Computed values

DFT-PBEsol gives WMo (Cmmm) (+1.5% shear strain between [100] and [001]) a mean nearest-neighbour distance of 2.699 Å, a shortest W nearest-neighbour distance of 2.699 Å and a distance from tungsten to the furthest atom in its first coordination sphere of 2.737 Å.

rev-vdW-DF2 gives tetragonal barium tin tetrafluoride (lattice parameters set to PbSnF₄ values) a mean nearest-neighbour distance of 2.327 Å and an average nearest-neighbor distance at the 4-coordinate Ba site of 2.612 Å.

DFT-PBEsol predicts that a two-dimensional crystal of SnSSe (lattice parameters set to WSSe values) has a mean nearest-neighbour distance of 2.620 Å, a distance between the outermost atomic planes of 3.842 Å and an average nearest-neighbor distance at the 6-coordinate Sn site of 2.673 Å.

DFT-PBE gives ordered Ge₀.₃Si₀.₇ (Cm, #8) (+2% biaxial (100) strain at constant perpendicular cell length) a mean nearest-neighbour distance of 2.413 Å, a shortest Ge nearest-neighbour distance of 2.446 Å and a distance from germanium to the furthest atom in its first coordination sphere of 2.494 Å.

DFT-PBEsol gives Y₂Sc₃N₅ (R3̄m, #166) (-2.25% biaxial (101̄0) strain at constant perpendicular cell length) a mean nearest-neighbour distance of 2.253 Å, a shortest N nearest-neighbour distance of 2.231 Å and a distance from nitrogen to the furthest atom in its first coordination sphere of 2.350 Å.

DFT-PBE gives a two-dimensional crystal of Sc₂Te₃ (scandium sesquitelluride) a mean nearest-neighbour distance of 2.888 Å, a distance between the outermost atomic planes of 6.898 Å, a cell parameter a of 4.147 Å and an average nearest-neighbor distance at the 6-coordinate Sc site of 2.955 Å.

DFT-PBE gives YGa3N4 (Cmmm) (on the lattice of YAl3N4) a mean nearest-neighbour distance of 2.104 Å and an average nearest-neighbor distance at the 6-coordinate Ga site of 2.137 Å.

DFT-PBEsol gives Y₂Sc₂InN₅ (I4mm, #107) (+2% biaxial (001) strain at constant perpendicular cell length) a mean nearest-neighbour distance of 2.277 Å, a shortest N nearest-neighbour distance of 2.214 Å and a distance from nitrogen to the furthest atom in its first coordination sphere of 2.532 Å.

DFT-PBEsol predicts that CrFePtPd (Pmm2, #25) (lattice parameters set to CrFePtNi values) has a mean nearest-neighbour distance of 2.547 Å and an average nearest-neighbor distance at the 12-coordinate Pd site of 2.578 Å.

DFT-PBEsol gives LaAl₃C₃ (P6₃/mmc, #194) (+2.4% biaxial (0001) strain at constant perpendicular cell length) a mean nearest-neighbour distance of 2.158 Å, a shortest C nearest-neighbour distance of 2.005 Å and a distance from carbon to the furthest atom in its first coordination sphere of 2.163 Å.

PBE+D3(BJ) predicts that HfZrTi₂Se₈ (Pmm2, #25) (applied [100]–[010] shear of +3.6%) has a mean nearest-neighbour distance of 2.538 Å, a shortest Zr nearest-neighbour distance of 2.545 Å and a distance from zirconium to the furthest atom in its first coordination sphere of 2.789 Å.

DFT-PBE gives a two-dimensional crystal of ordered NbTe₁.₅Se₀.₅ a mean nearest-neighbour distance of 2.706 Å, a distance between the outermost atomic planes of 3.767 Å, a cell parameter a of 3.616 Å, a lattice constant b of 6.245 Å and an average nearest-neighbor distance at the 6-coordinate Nb site of 2.760 Å.

DFT-PBEsol predicts that YSc2Ga2N5 (R-3m) (on the lattice of YSc2In2N5) has a mean nearest-neighbour distance of 2.293 Å and an average nearest-neighbor distance at the 6-coordinate Ga site of 2.268 Å.

DFT-PBEsol predicts that γ-MoNi₃ (applied [010]–[001] shear of +2.25%) has a mean nearest-neighbour distance of 2.473 Å, a shortest Ni nearest-neighbour distance of 2.468 Å and a distance from nickel to the furthest atom in its first coordination sphere of 2.574 Å.

DFT-PBEsol predicts that InGaZnO₄ (indium gallium zinc oxide) (R3m, #160) (under uniaxial strain of -1.5% in the [0001] direction, other dimensions fixed) has a mean nearest-neighbour distance of 1.973 Å, a shortest Ga nearest-neighbour distance of 1.916 Å and a distance from gallium to the furthest atom in its first coordination sphere of 1.956 Å.

r2SCAN+D3(BJ) gives Al₃B₅P₈ (P3m1, #156) (lattice parameters set to Al₃B₅As₈ values) a mean nearest-neighbour distance of 2.101 Å and an average distance from the P site to its first coordination shell of 2.187 Å.

DFT-PBEsol gives TiSiC₂ (R3m, #160) (lattice parameters set to TaSiC₂ values) a mean nearest-neighbour distance of 1.962 Å and an average nearest-neighbor distance at the 4-coordinate Ti site of 2.048 Å.

DFT-PBEsol predicts that rocksalt strontia (Fm3̄m, #225) (under uniaxial strain of +2% in the [001] direction, other dimensions fixed) has a mean nearest-neighbour distance of 2.567 Å, a shortest O nearest-neighbour distance of 2.567 Å and a distance from oxygen to the furthest atom in its first coordination sphere of 2.618 Å.

DFT-PBEsol predicts that ferroelectric orthorhombic zirconium oxide (-1.5% biaxial (001) strain at constant perpendicular cell length) has a mean nearest-neighbour distance of 2.052 Å, a shortest Zr nearest-neighbour distance of 2.021 Å and a distance from zirconium to the furthest atom in its first coordination sphere of 2.219 Å.

DFT-PBEsol predicts that VMoO₅ (vanadyl molybdate) (I4mm, #107) (lattice parameters set to NbMoO₅ values) has a mean nearest-neighbour distance of 1.878 Å and an average nearest-neighbor distance at the 5-coordinate V site of 1.885 Å.

DFT-PBEsol gives ordered W₀.₇₅Mo₀.₂₅Si₂ (C2/m, #12) (under uniaxial strain of +1.5% in the [010] direction, other dimensions fixed) a mean nearest-neighbour distance of 2.593 Å, a shortest Si nearest-neighbour distance of 2.577 Å and a distance from silicon to the furthest atom in its first coordination sphere of 2.642 Å.

DFT-PBE gives Ga2S3 (R-3c) (on the lattice of In2S3) a mean nearest-neighbour distance of 2.634 Å and an average nearest-neighbor distance at the 6-coordinate Ga site of 2.643 Å.

DFT-PBE gives MnRh₆Co (P6̄m2, #187) (under uniaxial strain of -3.6% in the [11̄00] direction, other dimensions fixed) a mean nearest-neighbour distance of 2.610 Å, a shortest Mn nearest-neighbour distance of 2.627 Å and a distance from manganese to the furthest atom in its first coordination sphere of 2.701 Å.

DFT-PBE predicts that W₃N₈ (Cmmm, #65) (lattice parameters set to W₃O₈ values) has a mean nearest-neighbour distance of 1.943 Å and an average distance from the N site to its first coordination shell of 2.075 Å.